Computed values

an adlayer of atomic N on Ni/Si-terminated NiSi(010) (axes b < a < c), 1.16 nm² cell by optB88-vdW//rev-vdW-DF2 (remark: not checked against measurements; the surface itself rearranges) → adsorbate formation energy averaged over the layer, 8.7 nm⁻², with the chemical potential set by N2(g) -0.83 eV, adsorbate formation energy averaged over the layer, 10.4 nm⁻², with the chemical potential set by N2(g) -0.68 eV, adsorbate formation energy averaged over the layer, 12.1 nm⁻², with the chemical potential set by N2(g) -0.59 eV, adsorbate formation energy averaged over the layer, 13.9 nm⁻², with the chemical potential set by N2(g) -0.46 eV
adsorbate layer of (CH3)3CN on Mo5Si3(110) with Si termination, simulation cell of 1.68 nm² in the surface plane by RPBE//rev-vdW-DF2 (remark: not checked against measurements; the surface itself rearranges; a forced packing, past saturation) → mean formation energy per adsorbate at 4.8 per nm², referenced to CH4(g), NH3(g) and H2(g) 4.95 eV
atomic nitrogen adsorbed as a layer on Si-terminated NiSi2(111), simulation cell of 1.15 nm² in the surface plane by RPBE//rev-vdW-DF2 (remark: not checked against measurements; the surface itself rearranges; may be far too high, as forms that rebuild the surface were set aside) → adsorbate formation energy averaged over the layer, 9.5 nm⁻², with the chemical potential set by N2(g) 0.18 eV
an adlayer of CHC on Si-terminated NbSi2(10-12), 1.53 nm² cell by r²SCAN+rVV10//rev-vdW-DF2 (remark: not checked against measurements; the surface itself rearranges; at best metastable in rev-vdW-DF2; lies above a mixture of thinner and denser layers in rev-vdW-DF2) → E_f per adsorbate at 11.7 nm⁻² (average, referenced to CH4(g) and H2(g)) 3.76 eV
layer of SiH3 adsorbed on the silicon-terminated (021) face of C49-TiSi2 (indexed with a < c < b), simulation cell of 1.36 nm² in the surface plane by RPBE//rev-vdW-DF2 (remark: not checked against measurements; at best metastable in rev-vdW-DF2) → E_f per adsorbate at 7.4 nm⁻² (average, referenced to SiH4(g) and H2(g)) 0.13 eV
N(CH3)2 adlayer on the Mo(321) surface, simulation cell of 1.11 nm² in the surface plane by RPBE//rev-vdW-DF2 → mean formation energy per adsorbate at 0.9 per nm², referenced to CH4(g), NH3(g) and H2(g) 1.08 eV, mean formation energy per adsorbate at 1.8 per nm², referenced to CH4(g), NH3(g) and H2(g) 1.07 eV, mean formation energy per adsorbate at 2.7 per nm², referenced to CH4(g), NH3(g) and H2(g) 1.06 eV, mean formation energy per adsorbate at 3.6 per nm², referenced to CH4(g), NH3(g) and H2(g) 1.25 eV, mean formation energy per adsorbate at 4.5 per nm², referenced to CH4(g), NH3(g) and H2(g) 1.65 eV, mean formation energy per adsorbate at 5.4 per nm², referenced to CH4(g), NH3(g) and H2(g) 2.07 eV
CHC adlayer on the Rh(111) surface, simulation cell of 1.01 nm² in the surface plane by RPBE//rev-vdW-DF2 (remark: the surface itself rearranges) → E_f per adsorbate at 4.0 nm⁻² (average, referenced to CH4(g) and H2(g)) 3.26 eV, E_f per adsorbate at 5.0 nm⁻² (average, referenced to CH4(g) and H2(g)) 3.37 eV, E_f per adsorbate at 6.0 nm⁻² (average, referenced to CH4(g) and H2(g)) 3.47 eV, E_f per adsorbate at 7.0 nm⁻² (average, referenced to CH4(g) and H2(g)) 3.57 eV, E_f per adsorbate at 7.9 nm⁻² (average, referenced to CH4(g) and H2(g)) 3.80 eV, E_f per adsorbate at 8.9 nm⁻² (average, referenced to CH4(g) and H2(g)) 3.99 eV
adlayer of IrCp on Ir(111), simulation cell of 1.61 nm² in the surface plane by RPBE//rev-vdW-DF2 (remark: not checked against measurements) → mean energy of formation per adsorbate from Ir(s), CH4(g) and H2(g) at 4.3 per nm² 7.12 eV